compound; space group; case; method; remark; result; experiment
Co₇Ta₃W₃; R3m; -; PET-OMat-S (machine-learned potential); -; lowest optical phonon at the zone centre (negative if imaginary) 66.39 cm⁻¹; -
TiPbBa₂O₆; Fm3̄m; -; MACE-MPA-0 (machine-learned potential); -; lowest optical phonon at the zone centre (negative if imaginary) 47.33 cm⁻¹; -
AlGaIn₂Sb₄; P3m1; -; r2SCAN; -; lowest optical phonon at the zone centre (negative if imaginary) 27.66 cm⁻¹; -
AgAuTe; Cmcm; -; PBEsol; -; lowest optical phonon at the zone centre (negative if imaginary) 23.63 cm⁻¹; -
cubic sodium molybdate; -; (111) in-plane biaxial strain of +1.5%, no out-of-plane cell relaxation; PBE; -; "lowest optical phonon at the zone centre (negative if imaginary) 102.2 cm⁻¹; mean electronic relative permittivity 2.825; long-wavelength refractive index (mean over directions) 1.681; birefringence (extraordinary less ordinary index) 0.000"; unstrained Na2MoO4 (Fd-3m): refractive index 1.714
Ge2CO2; I-4m2; -; MACE-MPA-0+D3(BJ) (machine-learned potential); -; lowest optical phonon at the zone centre (negative if imaginary) 166.4 cm⁻¹; -
Pt₃Pd₃FeMn; P2/m; -; MACE-MPA-0 (machine-learned potential); -; lowest optical phonon at the zone centre (negative if imaginary) 64.36 cm⁻¹; -
Hg₂CdSe₃; P3m1; -; SevenNet-0+D3(BJ) (machine-learned potential); -; lowest optical phonon at the zone centre (negative if imaginary) 17.30 cm⁻¹; -
Ir₄GeSi₃; R3; -; PET-OMat-S (machine-learned potential); -; lowest optical phonon at the zone centre (negative if imaginary) 95.88 cm⁻¹; -
IrScSi₃; I4mm; -; MACE-MPA-0 (machine-learned potential); -; lowest optical phonon at the zone centre (negative if imaginary) 91.35 cm⁻¹; -
Zr3NbSe8; Pmm2; -; GFN1-xTB (tight binding); doubtful: it relaxed to a cell whose proportions differ from the given one's by over 8%; lowest optical phonon at the zone centre (negative if imaginary) 22.19 cm⁻¹; -
FeBi₂ScO₆; C2/m; -; PET-OMat-S (machine-learned potential); -; lowest optical phonon at the zone centre (negative if imaginary) -244.2 cm⁻¹; -
TlLuPI; R3m; -; PET-OMat-S+D3(BJ) (machine-learned potential); -; lowest optical phonon at the zone centre (negative if imaginary) 52.43 cm⁻¹; -
CdBe₃S₂Se₂; R3m; -; PET-OMat-S (machine-learned potential); -; lowest optical phonon at the zone centre (negative if imaginary) 42.02 cm⁻¹; -
CuPt-ordered Ga2PAs; R3m; on the lattice of Al2PAs; PBEsol; -; lowest optical phonon at the zone centre (negative if imaginary) 69.68 cm⁻¹; -
hexagonal-diamond germanium; P6₃/mmc; -2.4% (101̄0) biaxial strain; Tersoff (force field); -; lowest optical phonon at the zone centre (negative if imaginary) 107.3 cm⁻¹; -
C11b Cr2Al; I4/mmm; +2% uniaxial strain along [110]; CHGNet 0.3.0 (machine-learned potential); -; lowest optical phonon at the zone centre (negative if imaginary) 189.3 cm⁻¹; -
NbSTe; P6̄m2; -; rVV10; -; lowest optical phonon at the zone centre (negative if imaginary) 20.48 cm⁻¹; -
Cu₂AgCo; R3m; -; SevenNet-l3i5 (machine-learned potential); -; lowest optical phonon at the zone centre (negative if imaginary) 52.44 cm⁻¹; -
AlCuTi₂; P4/mmm; -; EAM (force field); doubtful: it relaxed to a cell whose proportions differ from the given one's by over 8%; lowest optical phonon at the zone centre (negative if imaginary) 152.6 cm⁻¹; -
Ti3Hf3N8; Imm2; -; PET-OMAD-S (machine-learned potential); -; lowest optical phonon at the zone centre (negative if imaginary) -123.3 cm⁻¹; -
LiNa₄H₅; I4/mmm; -; PBEsol; -; lowest optical phonon at the zone centre (negative if imaginary) -157.8 cm⁻¹; -
GaBiCu₂O₄; P3̄m1; -; PBEsol; -; lowest optical phonon at the zone centre (negative if imaginary) 30.41 cm⁻¹; -
CuAu-I ordered GaInAs₂; -; -; PW91; -; lowest optical phonon at the zone centre (negative if imaginary) 56.81 cm⁻¹; -
Ta2GeC; P3m1; -; LDA; -; lowest optical phonon at the zone centre (negative if imaginary) 42.57 cm⁻¹; -
Ni₇Co₂Fe₂Mn; P4̄m2; -; MACE-MPA-0 (machine-learned potential); -; lowest optical phonon at the zone centre (negative if imaginary) 110.1 cm⁻¹; -
Zn4SnSiO8; I-4; -; MACE-MPA-0 (machine-learned potential); -; lowest optical phonon at the zone centre (negative if imaginary) 79.64 cm⁻¹; -
Cd₂Li₄CS₂; P4/mmm; -; PET-MAD-S 1.6 (machine-learned potential); -; lowest optical phonon at the zone centre (negative if imaginary) -81.28 cm⁻¹; -
CuTi; P3m1; -; EAM (force field); -; lowest optical phonon at the zone centre (negative if imaginary) 34.68 cm⁻¹; -
Mg₅ZnP₂BiAs; Amm2; -; PET-MAD-S 1.6 (machine-learned potential); -; lowest optical phonon at the zone centre (negative if imaginary) -104.1 cm⁻¹; -
HfSi2CGe2; P3m1; -; PET-MAD-S 1.6 (machine-learned potential); -; lowest optical phonon at the zone centre (negative if imaginary) 56.20 cm⁻¹; -
PdTe2; Pa-3; at 3 GPa; PBEsol; -; lowest optical phonon at the zone centre (negative if imaginary) 52.91 cm⁻¹; -